| Crystal | Symmetry | System | Method | Remark | Result |
|---|---|---|---|---|---|
| TaSi2 | #180 | solute Au atoms, rich limits set by the pure elements or spontaneous vacancies, ignoring other compounds | optB86b-vdW on r2SCAN geometries | the same calculation in r2SCAN missed its lab check; this route is in doubt | equilibrium activation energy for diffusion by the Ta vacancy mechanism, relative to its most stable site (Ta-rich limit) 10.91 eV; equilibrium activation energy Q for diffusion via Ta vacancies in the Si-rich limit, measured from its lowest-energy site 7.51 eV |
| TaN | #187 | solute Ni atoms, rich limits set by the pure elements or spontaneous vacancies, ignoring other compounds | optB86b-vdW on r2SCAN geometries | the same calculation in r2SCAN missed its lab check; this route is in doubt | equilibrium activation energy for diffusion by the Ta vacancy mechanism, relative to its most stable site (Ta-rich limit) 6.17 eV; equilibrium activation energy Q for diffusion via Ta vacancies in the N-rich limit, measured from its lowest-energy site 3.50 eV |